Simulation summary

r2SCAN with semicore states predicts that a Ga atom (bonded to 4 O at 1.82 to 1.89 Å) in InGaZnO4 quenched into the amorphous state at 270 K ps⁻¹ (pristine, quenched model 7) (remark: such values missed their lab check; a learned potential made the glass) has a quadrupole coupling C_Q of ⁷¹Ga of -18.6 MHz.

HSE06 on r2SCAN geometries gives a Ga atom (bonded to 5 O; to 4 O without the defect; 3.83 Å from the defect) at an O vacancy holding one H (charge -1; as H on metal; the missing O was bonded to 4 Ga; nearest metals Ga at 1.9 Å, Ga at 2.1 Å, Ga at 2.2 Å, Ga at 2.3 Å and Ga at 3.2 Å) in amorphous Ga2O3 (remark: such values missed their lab check; a learned potential made the glass; metals trap two of the electrons, and in HSE06 such forms are almost never as stable as charge +1) a quadrupole coupling C_Q of ⁷¹Ga of -10.8 MHz.

LAK on r2SCAN geometries predicts that a Ga atom (bonded to 4 O at 1.82 to 1.93 Å) in amorphous In-Ga-Zn-O (In:Ga:Zn = 2:2:1) (pristine, quenched model 2) (remark: such values missed their lab check; a learned potential made the glass) has a quadrupole coupling C_Q of ⁷¹Ga of -17.3 MHz.

LAK on r2SCAN geometries gives a Ga atom (bonded to 4 O; 2.91 Å from the defect) at interstitial H (charge +1; as a hydroxyl; nearest metals Ga at 2.5 Å, In at 2.6 Å, Zn at 2.7 Å, Ga at 2.9 Å and Ga at 3.3 Å) in amorphous In-Ga-Zn-O (In:Ga:Zn = 1:3:2) (remark: such values missed their lab check; a learned potential made the glass) a quadrupole coupling C_Q of ⁷¹Ga of 10.8 MHz.

LAK on r2SCAN geometries predicts that a Ga atom (bonded to 4 O; 2.32 Å from the defect) at an O vacancy holding one H (charge +1; as H on metal; the missing O was bonded to 3 Ga; nearest metals Ga at 1.8 Å, Ga at 2.0 Å, Ga at 2.3 Å, Ga at 3.3 Å and Zn at 3.4 Å) in amorphous Ga-Zn oxide (Ga:Zn = 2:1) (remark: such values missed their lab check; a learned potential made the glass; the sign means little, as η is near 1) has a quadrupole coupling C_Q of ⁷¹Ga of 27.2 MHz.

LAK on r2SCAN geometries predicts that a Ga atom (bonded to 4 O at 1.82 to 1.84 Å) in amorphous In-Ga-Zn oxide (In:Ga:Zn = 1:1:2) (defect-free, quenched sample 5) (remark: such values missed their lab check; a learned potential made the glass) has a quadrupole coupling C_Q of ⁷¹Ga of -7.3 MHz.